DFT results

We ran DFT-PBEsol on Li2TlSbBr6 (R-3) and found that its bulk modulus is 15 GPa.